DFT results

## Zr₂Si(001)/NdOBr(001)
r2SCAN+rVV10 results
remark: this method failed a lab check: work of separation
work of separation: 0.84 J/m²

## ZnS₁₋ₓTeₓ (x = 0.75)/Hg₀.₅₆₂₅Zn₀.₄₃₇₅Se₀.₆₈₇₅Te₀.₃₁₂₅ interface on a (001) CdS₀.₅₆₂₅Se₀.₄₃₇₅ substrate
HSE06 + spin-orbit coupling results
electron barrier from the first layer into the second: -1.280 eV
hole barrier from the first layer into the second: -0.010 eV
theoretical first layer's gap: 1.760 eV
theoretical second layer's gap: 0.469 eV

## Hf₃Rh₅ deposited on ZnS(001)
r2SCAN meta-GGA results
interface energy: 0.94 J/m²

## Be₀.₉La₀.₁O₁.₀₅–GaN interface
r2SCAN with hybrid band edges results
remark: a learned potential made the glass
hole barrier: 1.739 eV

## WN deposited on c-BN(001)
r2SCAN meta-GGA results
interface energy: 1.18 J/m²

## crystalline Nb3Be on amorphous ZrO2 with 7 O/nm² between them
r2SCAN meta-GGA results
remark: a learned potential made the glass; this method failed its lab check
effective work function: 3.837 eV

## Ag₂GeO₃(001) grown on CaF₂(110)
r2SCAN+rVV10 with HSE06 band edges results
valence offset (film less substrate): 3.92 eV
conduction offset (film less substrate): -4.34 eV

## β-(AlₓGa₁₋ₓ)₂O₃ (x = 0.625)/β-AlGaO₃ interface on a (010) β-Al₁.₂₅Ga₀.₇₅O₃ substrate
a dielectric-dependent hybrid + spin-orbit coupling results
remark: this method failed a lab check: barrier for holes
hole barrier from the first layer into the second: -0.071 eV